Simulation summary

monoclinic AlCs3O3 [No. 12]; r2SCAN; net magnetic moment μ 0.0 Bohr magnetons per atom
rhombohedral LiSiBO4 [No. 146]; r2SCAN; net magnetic moment μ 0.0 Bohr magnetons per atom
MgTi3Mo2Cu2 [P4/mmm]; r2SCAN; net magnetic moment μ 0.0 Bohr magnetons per atom
CsTlF2 [P21/m]; r2SCAN; net magnetic moment μ 0.0 Bohr magnetons per atom
triclinic Mo3ZnS4 [No. 1]; r²SCAN+rVV10; net magnetic moment μ 0.0 Bohr magnetons per atom
tetragonal permanganate of potash (KMnO4) [No. 121]; r²SCAN+U; net magnetic moment μ 0.0 Bohr magnetons per atom
tetragonal Cd2Zr [No. 139]; r2SCAN (remark: the magnetic order is undecided); net magnetic moment μ 0.0 Bohr magnetons per atom
rhombohedral Ti5CN6 [No. 166]; r2SCAN; net magnetic moment μ 0.0 Bohr magnetons per atom
trigonal V2ScNa3O8 [No. 147]; r2SCAN; net magnetic moment μ 0.0 Bohr magnetons per atom
A15 AlMo3; r2SCAN; net magnetic moment μ 0.0 Bohr magnetons per atom
tetragonal PdCa2NaH5 [No. 140]; r2SCAN; net magnetic moment μ 0.0 Bohr magnetons per atom
hexagonal NaAs4O6Cl [No. 191]; optB86b-vdW; net magnetic moment μ 0.0 Bohr magnetons per atom
CrB-type yttrium monosilicide; PBEsol; net magnetic moment μ 0.0 Bohr magnetons per atom
monoclinic NbTaPdS6 [No. 8]; r²SCAN+rVV10; net magnetic moment μ 0.0 Bohr magnetons per atom
La3MgO5Cl [P4/nmm]; r2SCAN; net magnetic moment μ 0.0 Bohr magnetons per atom
orthorhombic Ca4AsCl5 [No. 71]; r²SCAN+rVV10; net magnetic moment μ 0.0 Bohr magnetons per atom